Calculated properties

Au (111) [Fm3̄m] deposited on YCu₅ (0001) [P6/mmm] was studied in r²SCAN+rVV10, where its work of separation equals 3.29 J m-2, its d_min (film–substrate) equals 2.65 Å and its ΔΦ (film relative to the substrate) equals 0.670 eV.
Fm-3m Cu(100) on Pm-3m YZn(100), fit 3 was studied in r²SCAN+rVV10, where its work of separation equals 3.43 J m-2, its d_min (film–substrate) equals 2.42 Å and its ΔΦ (film relative to the substrate) equals 0.288 eV.
Within r²SCAN+rVV10, Ti (101̄0) [P6₃/mmc] deposited on Sr₂Sn (100) [Pnma] (remark: this method failed a lab check: work of separation) is found to have a work of separation of 1.59 J m-2.
Ta₂AlC (0001) [P6₃/mmc] deposited on Li₃Sb (111) [Fm3̄m] was studied in r²SCAN+rVV10 (remark: this method failed a lab check: work of separation), where its work of separation equals 1.70 J m-2.